First-principles data

Formula & Space group & Theory & Remark & Calculated energy gap [eV] & experimental value \\
\hline
triclinic KNdO8S2 & P-1 & HSE06 & 4f levels left out & 7.59 & - \\
monoclinic Ag2CdS3SeSi & Cm & HSE06 with spin-orbit coupling & - & 1.89 & - \\
MoN & P63/mmc & r²SCAN & - & 0.00 & MoN (hexagonal, ordered, P63mc): band gap 0 eV (a metal, no gap) \\
monoclinic Ni2YZr & P21/m & r²SCAN & - & 0.00 & - \\